AuCuO2Sb2Se2 (space group P-4m2, no. 115) was studied in sX-LDA, where its calculated band gap equals 0.45 eV.